Compound; Space group; System; Theory; Remark; Result
orthorhombic ordered In₀.₅Al₀.₅P₀.₂₅As₀.₇₅; Amm2; neutral Alᵢ defect, 32-atom cell; DFT-HSE06; -; calculated E_LUMO − E_HOMO 0.000 eV
triclinic ordered Sn₀.₄₃₇₅Si₀.₀₆₂₅Ge₀.₅; P1; neutral Fᵢ defect, 32-atom cell; DFT-HSE06; -; calculated E_LUMO − E_HOMO 0.000 eV
Sn3Ge8Si; P3m1; As substituting for Si, 1 in 4; DFT-HSE06; -; calculated E_LUMO − E_HOMO 0.000 eV
trigonal Ge₂As₂Te₅; P3̄m1; Ir_Ge defect, 1 in 8; mTASK; doubtful: the moment doesn't fit the electron count, so bands are partly filled on this k-mesh; calculated E_LUMO − E_HOMO 0.000 eV
Cu3N; Pm-3m; Cr substituting for Cu, 1 in 24; DFT (LDA); doubtful: the moment doesn't fit the electron count, so bands are partly filled on this k-mesh; calculated E_LUMO − E_HOMO 0.000 eV
rhombohedral ordered Ga₀.₇₅Al₀.₂₅As₀.₇₅Sb₀.₂₅; R3m; -; DFT-r2SCAN; -; calculated E_LUMO − E_HOMO 0.039 eV
hexagonal SrAuBi; P6₃/mmc; neutral V_Sr defect, 24-atom cell; DFT-HSE06; -; calculated E_LUMO − E_HOMO 0.000 eV
orthorhombic Ba₃SnO; Imma; S_O defect, 1 in 6; BEEF-vdW; -; calculated E_LUMO − E_HOMO 0.038 eV
rhombohedral ordered InP₀.₃₇₅As₀.₆₂₅; R3m; neutral V_P defect (site 1 of 3), 48-atom cell; HSE12s; doubtful: the moment doesn't fit the electron count, so bands are partly filled on this k-mesh; "calculated E_LUMO − E_HOMO 0.000 eV; net spin magnetic moment per cell 0.503 μ_B; largest single-site spin moment (m_max) 0.063 μ_B"
GaAl3As3Sb; P3m1; neutral As vacancy (next to 3 Al and 1 Ga), 32-atom cell; DFT-PBEsol; -; calculated E_LUMO − E_HOMO 0.000 eV
In4Te2SeS; R3m; -; optB86b-vdW; -; calculated E_LUMO − E_HOMO 0.173 eV
Cd3Hg2STe4; R3m; In substituting for Hg (next to 4 Te), 1 in 8; SG4; -; calculated E_LUMO − E_HOMO 0.000 eV
Ti3Ni4Si4; C2/m; Mn substituting for Ti (6-fold site), 1 in 9; DFT-PBEsol; doubtful: the moment doesn't fit the electron count, so bands are partly filled on this k-mesh; calculated E_LUMO − E_HOMO 0.000 eV
tetragonal ZnIn₆SiN₈; P4̄2m; Sb_Si defect, 1 in 4; DFT-PBEsol; -; calculated E_LUMO − E_HOMO 0.000 eV
Mg14CoGe13O42; R3; -; DFT-HSE06; -; "calculated E_LUMO − E_HOMO 3.023 eV; largest single-site spin moment (m_max) 1.206 μ_B"
cubic Cs₂KCrBr₆; Fm3̄m; neutral V_Br defect, 30-atom cell; DFT-HSE06; -; "calculated E_LUMO − E_HOMO 1.349 eV; net spin magnetic moment per cell 10 μ_B; largest single-site spin moment (m_max) 3.621 μ_B"
ilmenite lithium metaniobate; -; Zn_Nb defect, 12.5% Zn; DFT-HSE06; -; "calculated E_LUMO − E_HOMO 2.596 eV; net spin magnetic moment per cell 3 μ_B; largest single-site spin moment (m_max) 0.860 μ_B"
rhombohedral Al₆C₃N₂; R3̄m; W_Al defect (next to 1 N), 1 in 24; CAM-B3LYP; doubtful: the step to a band edge, which was taken from another method's bands, may not hold here; calculated E_LUMO − E_HOMO 0.000 eV
rhombohedral Cr₃GaHfSe₈; R3m; neutral Fᵢ defect, 26-atom cell; DFT-HSE06; doubtful: the moment doesn't fit the electron count, so bands are partly filled on this k-mesh; "calculated E_LUMO − E_HOMO 0.000 eV; net spin magnetic moment per cell 18.75 μ_B; largest single-site spin moment (m_max) 3.502 μ_B"
SnSi6; R3m; Ga substituting for Si (site 7 of 12), 8.33% Ga; BEEF-vdW; -; calculated E_LUMO − E_HOMO 0.000 eV
monoclinic ordered W₀.₇₅Mo₀.₂₅S₁.₂₅Te₀.₇₅; Pm; neutral V_S defect (site 2 of 5), 24-atom cell; rVV10; -; calculated E_LUMO − E_HOMO 0.000 eV
monoclinic Y₄Ge₇; P2₁; Sb_Ge defect (site 2 of 7), 1 in 28; DFT-HSE06; -; calculated E_LUMO − E_HOMO 0.000 eV
monoclinic ordered In₀.₇₅Ga₀.₂₅As₀.₅Sb₀.₅; C2; -; SG4; doubtful: the k-points may have missed a band edge, or a crossing of bands; calculated E_LUMO − E_HOMO 0.054 eV
CsVS2O8; P-3; neutral O vacancy (2-fold site), 36-atom cell; HISS; -; "calculated E_LUMO − E_HOMO 4.131 eV; net spin magnetic moment per cell 6 μ_B; largest single-site spin moment (m_max) 1.662 μ_B"